Calculations on C5Si4Sn [#156] with r2SCAN meta-GGA yield an orientationally averaged effective hole mass (harmonic average) of 0.600 mₑ.

Calculations on MgO2Zn [#156] with r2SCAN meta-GGA yield a V/N of 12 Å³/atom.

Calculations on GePt2Si [#26] with SCAN yield an average DOS within approximately ±0.2 eV of the Fermi level of 0.228 states/eV per atom.

With DFT (PBE), we obtain for AlCu [R-3m] (+1% biaxial strain in the (10-10) plane, other dimensions held) an avg. NN distance r_NN of 2.582 Å, a d_min(Al–first shell) of 2.582 Å and a maximum first-shell Al–neighbour separation r_max of 2.864 Å.

With r2SCAN meta-GGA, we obtain for AsGa4Sb3 [#65] (fixed In4AsSb3 cell) an avg. NN distance r_NN of 2.966 Å and a mean distance between the gallium site and the 13 closest atoms of 3.404 Å.

Calculations on magnesium orthotitanate [#227] (external pressure of 10 GPa) with DFT (PBEsol) yield a V/N of 10 Å³/atom.

Calculations on FeNi5Pt2 [#123] (-1.5% isotropic strain within the (001) plane) with DFT (PBEsol) yield an average DOS within approximately ±0.2 eV of the Fermi level of 1.254 states/eV per atom, a spin polarization around the Fermi energy of -54.93 %, a highest spin magnetic moment among all atomic sites of 2.835 Bohr magnetons, a strain energy E_s of 4.910 meV atom⁻¹ and an average in-plane stress (tensile positive) of -4.652 GPa.

Calculations on BaGaLiP2 [#119] (uniaxial strain ∥ [001]: +1%) with GLLB-SC yield an orientationally averaged effective hole mass (harmonic average) of 0.351 mₑ.

Calculations on CaNb5O16V [#38] with PBE+U yield a length of lattice vector a of 3.841 Å, a unit-cell edge length b of 10.57 Å and a length of lattice vector c of 14.69 Å.

With DFT (PBE), we obtain for a sheet of WMoO6 a length of lattice vector a of 3.724 Å, a unit-cell edge length b of 3.851 Å, an avg. NN distance r_NN of 1.786 Å, a thickness between the outermost atoms of 6.440 Å, a d_min(W–first shell) of 1.706 Å and a maximum first-shell W–neighbour separation r_max of 2.041 Å.

Calculations on CoCuAl [Fmmm] with DFT (PBEsol) yield a theoretical bandgap of 0.0 eV.

With DFT (PBE), we obtain for Cd3ZnSSe3 [Cm] a V/N of 28 Å³/atom.

Calculations on PbSb2Ti [#160] (uniaxial strain ∥ [0001]: -1.2%) with vdW-DF-cx yield a strain energy E_s of 0.234 meV atom⁻¹ and a uniaxial tensile stress (negative in compression) of -0.092 GPa.

Calculations on GeO6Si2 [#5] (+1% isotropic strain within the (001) plane) with rigid-ion Morse (force field) yield a strain energy E_s of 0.632 meV atom⁻¹ and an average in-plane stress (tensile positive) of 0.749 GPa.

Calculations on B2CoV [#119] (external pressure of 5 GPa) with r2SCAN meta-GGA yield a V/N of 8 Å³/atom.

With HSE06 hybrid DFT, we obtain for Nb2PtSe8Sn [#156] (fixed PtSnV2Se8 cell) a theoretical bandgap of 0.0 eV.